Calculated properties

GaCuBaP2 [I-4m2], applied [100]–[001] shear of +3.38% | GGA-PBE | energy relative to the unstrained cell: 0.725 meV/atom | shear stress: 0.480 GPa
Cd4Zn2SeTe5 [Pmm2], +1.6% equibiaxial strain in (010) | Stillinger-Weber (force field) | energy relative to the unstrained cell: 4.221 meV/atom | mean in-plane stress, positive in tension: 1.345 GPa
PtSnS2Se2 [Pm], +1.5% equibiaxial strain in (001) | PET-OMAD-S+D3(BJ) (machine-learned potential) (remark: doubtful: it relaxed to a cell whose proportions differ from the given one's by over 8%) | energy relative to the unstrained cell: 4.017 meV/atom | mean in-plane stress, positive in tension: 2.141 GPa
FeCoNi2 [Pmmm], -3% biaxial strain in the (001) plane, other dimensions held | EAM (force field) | energy relative to the unstrained cell: 26.70 meV/atom | mean in-plane stress, positive in tension: -13.85 GPa
Cu3Au3Li4Ge2 [Cm], (010) plane strained biaxially by +3.6%, remaining dimensions unchanged | GGA-PBE (remark: doubtful) | energy relative to the unstrained cell: 19.21 meV/atom
HgCdSeTe [P3m1], applied [0001]–[11-20] shear of +6.75% | GGA-PBEsol | energy relative to the unstrained cell: 4.469 meV/atom | shear stress: 0.659 GPa
AgLi2Cl3 [Immm], +1.6% equibiaxial strain in (100) | MACE-MPA-0+D3(BJ) (machine-learned potential) | energy relative to the unstrained cell: 2.011 meV/atom | mean in-plane stress, positive in tension: 1.081 GPa
NbTaAsP [Imm2], uniaxially strained by +2% along [100] | GGA-PBE | energy relative to the unstrained cell: 4.499 meV/atom | uniaxial stress, positive in tension: 4.403 GPa
YNaC2O6 [C2], uniaxially strained by -1.6% along [100] | MACE-MPA-0 (machine-learned potential) | energy relative to the unstrained cell: 0.807 meV/atom | uniaxial stress, positive in tension: -1.297 GPa
wurtzite SiC, (0001) plane strained biaxially by +1.5%, remaining dimensions unchanged | PET-OMat-S (machine-learned potential) | energy relative to the unstrained cell: 8.392 meV/atom | mean in-plane stress, positive in tension: 8.263 GPa
SiO2 [P1], +0.5% equibiaxial strain in (001) | PET-MAD-S 1.6 (machine-learned potential) | energy relative to the unstrained cell: 0.264 meV/atom | mean in-plane stress, positive in tension: 0.503 GPa
NiPdCoMn [Pmm2], +1% equibiaxial strain in (010) | SevenNet-l3i5 (machine-learned potential) (remark: doubtful: it relaxed to a cell whose proportions differ from the given one's by over 8%) | energy relative to the unstrained cell: 0.642 meV/atom | mean in-plane stress, positive in tension: 0.773 GPa
YIn2ScN4 [P3m1], -3% equibiaxial strain in (11-20) | r²SCAN | energy relative to the unstrained cell: 12.14 meV/atom | mean in-plane stress, positive in tension: -3.581 GPa
LaLuO3 [P3m1], -2.4% biaxial strain in the (0001) plane | SevenNet-0 (machine-learned potential) | energy relative to the unstrained cell: 14.44 meV/atom | mean in-plane stress, positive in tension: -6.715 GPa
Sn4CuAu3 [P-3m1], uniaxially strained by +0.8% along [1-100] | PET-MAD-S 1.6 (machine-learned potential) | energy relative to the unstrained cell: 0.216 meV/atom | uniaxial stress, positive in tension: 0.388 GPa
ordered WSe1.5Te0.5 [P-3m1], applied [1-100]–[11-20] shear of +1.8% | rVV10 | energy relative to the unstrained cell: 1.458 meV/atom | shear stress: 1.148 GPa